With HSE06, we obtain for the (010) surface of Mg2AgInSe4 (Cm) (8.5 Å film) a calculated band gap of 2.23 eV.
Calculations on NbWS<sub>3</sub>Se (Pm, no. 6) with HSE06+D3(BJ) (remark: doubtful: it includes the strain energy of another functional's geometry) yield an energy of formation of -1.03 eV/atom.
With PBEsol, we obtain for Cu<sub>4</sub>GaTe<sub>5</sub> (R3m, no. 160) an elastic constant C33 of 84.34 GPa, an elastic constant C44 of 7.29 GPa, a Poisson's ratio (Hill average) of 0.426, a longitudinal speed of sound in a polycrystal of 3.420 km/s, a transverse speed of sound in a polycrystal of 1.225 km/s and an elastic Debye temperature of 141.2 K.
Calculations on HfSn2Se6 (R-3) with r2SCAN+D3(BJ) yield a lattice constant a of 6.609 Å and a lattice constant c of 18.82 Å.
With HSE06, we obtain for the (11-20) surface of Ca2NCl (P63/mmc) (3.6 Å film) a calculated band gap of 1.89 eV.
With BEEF-vdW, we obtain for BaPt2Zn2 (I4/mmm) (remark: doubtful: it includes the strain energy of another functional's geometry) an energy of formation of -0.65 eV/atom.
Calculations on neutral interstitial selenium (Se<sub>i</sub>) in scandium sesquiselenide (P-31c, no. 163) (supercell size: 40 atoms, chemical potential limit: Se-rich) with r2SCAN yield a defect formation energy of 1.59 eV.
With PBEsol, we obtain for substitutional copper on the gold site (CuAu) (14-fold site) in CaAu<sub>6</sub>Si<sub>2</sub> (P4/mmm, no. 123) (site fraction 1/24) (remark: doubtful) a substitution energy of 0.19 eV.
Calculations on a ZnReF<sub>6</sub>(11-20) slab (R-3, no. 148) (7.8 Å thick layer) with HSE06 yield an ionization energy of 7.43 eV.
With PET-OMAD-S (machine-learned potential), we obtain for Rb2K2Mg4BiSb3 (I4mm) a bulk modulus of 20 GPa.
With HSE06, we obtain for substitutional vanadium on the platinum site in fluorite-type platinum dialuminide (Fm-3m, no. 225) (site fraction 1/8) a density of states within about 0.4 eV of the Fermi level of 0.336 states/eV per atom, a spin polarisation near the Fermi level of -0.91 %, a net spin moment of the cell of 4.626 μB and a largest spin moment on one atom of 3.182 μB.
Calculations on a ZrAgAl(11-20) slab (P-6m2, no. 187) (4.5 Å thick layer) with HSE06 (remark: doubtful: it includes the strain energy of another functional's geometry) yield a surface energy of 1.57 J/m2.